{"formula": "HgBeSe2", "sg": "I-42d", "case": "Br on Se's site", "xc": "r2SCAN with HSE06 band edges", "transition level ε(+1/0) measured from the VBM [eV]": 1.85, "transition level ε(+1/0) measured down from the CBM [eV]": 0.01}
{"formula": "monoclinic P₂Se₆Sn₂", "sg": "#14", "case": "fluorine substitutional on selenium (F_Se), at (0.1, 0.19, 0.94) on a 4e lattice site", "xc": "r2SCAN+rVV10 with HSE06 band edges", "remark": "further charges may be stable", "transition level ε(+1/-1) measured from the VBM [eV]": 0.85, "transition level ε(+1/-1) measured down from the CBM [eV]": 0.87}
{"formula": "beta-N₄Si₃", "case": "defect pair of a boron substitutional on silicon and a boron substitutional on silicon (B_Si–B_Si)", "xc": "PBE0", "remark": "the host may rearrange around B_Si–B_Si(0)", "transition level ε(0/-1) measured from the VBM [eV]": 1.99}
{"formula": "ZnSb2O4", "sg": "P42/mbc", "case": "Sn on Sb's site", "xc": "DFT-HSE06", "transition level ε(+1/0) measured from the VBM [eV]": 0.96, "transition level ε(+1/0) measured down from the CBM [eV]": 2.67, "transition level ε(0/-1) measured from the VBM [eV]": 1.32, "transition level ε(0/-1) measured down from the CBM [eV]": 2.31}
{"formula": "CuScHfSe4", "sg": "Imma", "case": "Al on Hf's site", "xc": "r2SCAN with HSE06 band edges", "transition level ε(0/-1) measured from the VBM [eV]": 0.01, "transition level ε(0/-1) measured down from the CBM [eV]": 0.58}
{"formula": "zinc-blende InP", "sg": "#216", "case": "defect pair of a silicon substitutional on indium and a nitrogen substitutional on phosphorus (Si_In–N_P)", "xc": "DFT-HSE06", "remark": "at or just beyond a band edge in HSE06", "transition level ε(+1/0) measured from the VBM [eV]": 1.41, "transition level ε(+1/0) measured down from the CBM [eV]": -0.06}
{"formula": "wurtzite BN", "case": "boron vacancy (V_B)", "xc": "r2SCAN with HSE06 band edges", "transition level ε(-2/-3) measured from the VBM [eV]": 3.71, "transition level ε(-2/-3) measured down from the CBM [eV]": 2.82}
{"formula": "RbTmO2", "sg": "R-3m", "case": "Mg on Tm's site", "xc": "r2SCAN with HSE06 band edges", "remark": "4f levels left out", "transition level ε(0/-1) measured from the VBM [eV]": 1.16, "transition level ε(0/-1) measured down from the CBM [eV]": 4.00}
{"formula": "monoclinic BiSe₃Y", "sg": "#11", "case": "native bismuth interstitial (Biᵢ)", "xc": "DFT-HSE06", "remark": "further charges may be stable", "transition level ε(+3/+1) measured from the VBM [eV]": 1.37, "transition level ε(+3/+1) measured down from the CBM [eV]": 0.54}
{"formula": "layered monoclinic GeS₂", "case": "aluminum substitutional on germanium (Al_Ge), at (0.17, 0.69, 0.78) on a 4e lattice site", "xc": "r2SCAN+rVV10 with HSE06 band edges", "transition level ε(0/-1) measured from the VBM [eV]": 0.98, "transition level ε(0/-1) measured down from the CBM [eV]": 2.49}
{"formula": "trigonal Ra₂Se₃Sr", "sg": "#164", "case": "lanthanum substitutional on strontium (La_Sr)", "xc": "r2SCAN+rVV10 with HSE06 band edges", "transition level ε(+1/0) measured from the VBM [eV]": 2.92, "transition level ε(+1/0) measured down from the CBM [eV]": 0.04}
{"formula": "Mg2PN3", "sg": "Cmc21", "case": "O on N's site, site 8b at 0.14 0.2 0.55", "xc": "r2SCAN with HSE06 band edges", "transition level ε(+1/-1) measured from the VBM [eV]": 3.40, "transition level ε(+1/-1) measured down from the CBM [eV]": 1.66}
{"formula": "BaCaZnP2", "sg": "Cmc21", "case": "La on Ca's site", "xc": "DFT-HSE06", "transition level ε(+1/0) measured from the VBM [eV]": 1.18, "transition level ε(+1/0) measured down from the CBM [eV]": 0.02}
{"formula": "SrTiSiO5", "sg": "C2/c", "case": "Ti on Si's site", "xc": "DFT-HSE06", "transition level ε(+3/+2) measured from the VBM [eV]": 0.73, "transition level ε(+3/+2) measured down from the CBM [eV]": 3.79}
{"formula": "tetragonal ordered ZnSe₀.₅S₀.₅", "sg": "#115", "case": "antisite selenium on the zinc sublattice (Se_Zn)", "xc": "DD-RSH-CAM", "remark": "further charges may be stable", "transition level ε(+2/+1) measured from the VBM [eV]": 0.47, "transition level ε(+2/+1) measured down from the CBM [eV]": 2.91, "transition level ε(+1/0) measured from the VBM [eV]": 0.89, "transition level ε(+1/0) measured down from the CBM [eV]": 2.49, "transition level ε(0/-2) measured from the VBM [eV]": 2.44, "transition level ε(0/-2) measured down from the CBM [eV]": 0.94}
{"formula": "BaS2", "sg": "C2/c", "case": "P on S's site", "xc": "DD-RSH-CAM", "transition level ε(+1/0) measured from the VBM [eV]": 0.96, "transition level ε(+1/0) measured down from the CBM [eV]": 2.50, "transition level ε(0/-1) measured from the VBM [eV]": 2.05, "transition level ε(0/-1) measured down from the CBM [eV]": 1.42}
{"formula": "wurtzite AlN", "sg": "#186", "case": "defect pair of an aluminum vacancy and a beryllium substitutional on aluminum (V_Al–Be_Al)", "xc": "DFT-r2SCAN", "remark": "Be_Al–v_Al(-4) may not be converged; Be_Al–v_Al can rearrange into a lower defect", "transition level ε(-3/-4) measured from the VBM [eV]": 3.23}
{"formula": "rutile GeO2", "sg": "P42/mnm", "case": "As on Ge's site next to F on O's site", "xc": "DFT-r2SCAN", "transition level ε(+2/0) measured from the VBM [eV]": 1.79}
{"formula": "rhombohedral Ba₂C₆MgN₆O₆", "sg": "#148", "case": "antisite oxygen on the nitrogen sublattice (O_N)", "xc": "DFT-HSE06", "remark": "further charges may be stable", "transition level ε(+1/-1) measured from the VBM [eV]": 4.32, "transition level ε(+1/-1) measured down from the CBM [eV]": 1.38}
{"formula": "zircon-type O₄SiZr", "case": "defect pair of a lanthanum substitutional on zirconium and an aluminum substitutional on silicon (La_Zr–Al_Si)", "xc": "PBE0", "transition level ε(-1/-2) measured from the VBM [eV]": 1.46}
{"formula": "tetragonal HgNa₂O₂", "sg": "#139", "case": "lanthanum substitutional on mercury (La_Hg)", "xc": "DD-RSH-CAM", "remark": "further charges may be stable", "transition level ε(+1/0) measured from the VBM [eV]": 3.43, "transition level ε(+1/0) measured down from the CBM [eV]": 1.17, "transition level ε(0/-1) measured from the VBM [eV]": 3.99, "transition level ε(0/-1) measured down from the CBM [eV]": 0.61}
{"formula": "triclinic B₂MoO₉Pr₂", "sg": "#2", "case": "silicon substitutional on boron (Si_B), site multiplicity 2, Wyckoff letter i, coordinates 0.24, 0.75, 0.84", "xc": "DFT-HSE06", "remark": "4f levels left out", "transition level ε(+1/0) measured from the VBM [eV]": 3.33, "transition level ε(+1/0) measured down from the CBM [eV]": 1.40}
{"formula": "CuMgVO4", "sg": "Cmcm", "case": "N on O's site, site 8f at 0 0.24 0.53", "xc": "r2SCAN with HSE06 band edges", "remark": "further charges may be stable", "transition level ε(0/-1) measured from the VBM [eV]": 0.75, "transition level ε(0/-1) measured down from the CBM [eV]": 1.89}
{"formula": "monoclinic LaMgO₆SrTa", "sg": "#7", "case": "zirconium substitutional on lanthanum (Zr_La)", "xc": "DFT-HSE06", "transition level ε(+1/-1) measured from the VBM [eV]": 4.94, "transition level ε(+1/-1) measured down from the CBM [eV]": 0.86}
{"formula": "cubic ordered Cd₀.₁₂₅Zn₀.₈₇₅Se", "sg": "#216", "case": "antisite selenium on the cadmium sublattice (Se_Cd)", "xc": "DD-RSH-CAM", "transition level ε(+2/+1) measured from the VBM [eV]": 0.54, "transition level ε(+2/+1) measured down from the CBM [eV]": 2.29, "transition level ε(+1/0) measured from the VBM [eV]": 1.04, "transition level ε(+1/0) measured down from the CBM [eV]": 1.78, "transition level ε(0/-1) measured from the VBM [eV]": 2.31, "transition level ε(0/-1) measured down from the CBM [eV]": 0.52}
{"formula": "monoclinic C₁₅H₁₃F", "sg": "#9", "case": "oxygen substitutional on fluorine (O_F)", "xc": "DD-RSH-CAM", "transition level ε(+1/0) measured from the VBM [eV]": 0.78, "transition level ε(+1/0) measured down from the CBM [eV]": 5.05, "transition level ε(0/-1) measured from the VBM [eV]": 3.50, "transition level ε(0/-1) measured down from the CBM [eV]": 2.32}
{"formula": "cubic ordered ZnSe₀.₇₅S₀.₂₅", "sg": "#215", "case": "nitrogen substitutional on sulfur (N_S)", "xc": "r2SCAN with HSE06 band edges", "transition level ε(0/-1) measured from the VBM [eV]": 0.12, "transition level ε(0/-1) measured down from the CBM [eV]": 2.46}
{"formula": "triclinic Ca₂O₈Se₃", "sg": "#2", "case": "oxygen vacancy (V_O), site multiplicity 2, Wyckoff letter i, coordinates 0.25, 0.07, 0.96", "xc": "DD-RSH-CAM", "remark": "further charges may be stable", "transition level ε(+2/+1) measured from the VBM [eV]": 2.14, "transition level ε(+2/+1) measured down from the CBM [eV]": 4.56, "transition level ε(+1/0) measured from the VBM [eV]": 3.15, "transition level ε(+1/0) measured down from the CBM [eV]": 3.55}
{"formula": "cubic Li₃NbO₄", "sg": "#217", "case": "oxygen vacancy (V_O), 24g site at (0.12, 0.12, 0.64)", "xc": "DD-RSH-CAM", "remark": "further charges may be stable", "transition level ε(+2/+1) measured from the VBM [eV]": 4.52, "transition level ε(+2/+1) measured down from the CBM [eV]": 2.85, "transition level ε(+1/0) measured from the VBM [eV]": 5.57, "transition level ε(+1/0) measured down from the CBM [eV]": 1.80}
{"formula": "orthorhombic AsCaMgSbSr", "sg": "#36", "case": "carbon substitutional on arsenic (C_As)", "xc": "r2SCAN+rVV10 with HSE06 band edges", "transition level ε(0/-1) measured from the VBM [eV]": 0.52, "transition level ε(0/-1) measured down from the CBM [eV]": 1.04}
{"formula": "Bi2Si3O9", "sg": "P63/m", "case": "P on Si's site", "xc": "r2SCAN with HSE06 band edges", "transition level ε(+1/0) measured from the VBM [eV]": 3.94, "transition level ε(+1/0) measured down from the CBM [eV]": 1.15}
{"formula": "tetragonal As₄BeSn₂Zn", "sg": "#82", "case": "lithium substitutional on beryllium (Li_Be)", "xc": "r2SCAN with HSE06 band edges", "transition level ε(0/-1) measured from the VBM [eV]": 0.03, "transition level ε(0/-1) measured down from the CBM [eV]": 1.12}